1. NbW₃(1 1 2) slab (space group #71): r²SCAN work function φ 4.67 eV